Q: What does HSE06 hybrid DFT give for self-trapped holes (a peroxide at charge +2) in amorphous Ga-Zn oxide (Ga:Zn = 1:1) (mean over sites at the top of the valence band, Fermi level at the conduction band minimum, against the perfect film) (remark: a learned potential made the glass; not checked against measurements, and a related check on crystals missed)?
A: The formation energy (charge +2) is 4.42 eV.

Task: estimate the rev-vdW-DF2 result for BH₂ on Rh(111) precovered with C5HF6O2 (hfac) at 1.3 per nm² (1.57 nm² cell, hfac: hexafluoroacetylacetonate) (remark: this method missed its lab check on clean surfaces).
Answer: formation energy (against BH3(g) and H2(g)) -2.28 eV

Q: What does r2SCAN+rVV10//rev-vdW-DF2 give for adsorbed SiH₃SiHSiH₃ on the silicon-terminated (111) surface of C54-phase TiSi₂ already bearing 5.9 iodine adatoms per square nanometer (1.36 nm² cell) (remark: the same calculation in rev-vdW-DF2 missed its lab check on clean surfaces; the surface itself rearranges; the layer rearranges into a higher form than its reference, and a lower one may exist; the layer has a lower arrangement that the search missed)?
A: The formation energy (against SiH4(g) and H2(g)) is 0.05 eV and the change in adsorption energy from the clean surface (positive if weaker) is 0.72 eV.

Q: What does optB88-vdW//rev-vdW-DF2 give for Ir(C2H4)2Cp adsorbed on Ir(211) precovered with 7.7 O per nm² (1.82 nm² cell) (remark: the same calculation in rev-vdW-DF2 missed its lab check on clean surfaces)?
A: The formation energy (against Ir(C2H4)2Cp(g)) is -2.19 eV.

Task: estimate the HSE06 hybrid DFT result for near-interfacial H_i defect in an a-La₂O₃/a-SiO₂ stack (1.6 Å into the amorphous La2O3 from interface 1, bonded to 1 La + 1 O at charge +1, bonded to 3 La at charge -1, Fermi level at the VBM of amorphous La2O3, against H2 molecules) (remark: one site in one model; its depth differs with its charge; not checked against measurements).
Answer: formation energy (charge +1) -3.00 eV

Task: estimate the RPBE//rev-vdW-DF2 result for SiH3SiHSiH3 adsorbed on Co/Si-terminated CoSi(100) precovered with 4.3 PF3 per nm² (1.17 nm² cell) (remark: the same calculation in rev-vdW-DF2 missed its lab check on clean surfaces; an adsorbate has partly split).
Answer: formation energy (against SiH4(g) and H2(g)) 1.45 eV and change in adsorption energy from the clean surface (positive if weaker) 3.61 eV

Q: What does HSE06 hybrid DFT give for interstitial H near the interface of nitrided SiO2 on Si(110) (5.1 Å into the amorphous SiO2 from interface 2, bonded to 1 O at charge +1, bonded to 1 Si at charge -1, Fermi level at the VBM of Si, against H2 molecules) (remark: one site in one model; its depth differs with its charge; not checked against measurements)?
A: The formation energy (charge +1) is 0.57 eV and the formation energy (charge -1) is 2.14 eV.

Task: estimate the rev-vdW-DF2 result for atomic Si adsorbed on Si-terminated tetragonal WSi2(112) precovered with 14.5 Si per nm² (1.24 nm² cell) (remark: this method missed its lab check on clean surfaces; the search may have missed a lower arrangement of the layer).
Answer: formation energy (against SiH4(g) and H2(g)) -0.15 eV and change in adsorption energy from the clean surface (positive if weaker) 0.01 eV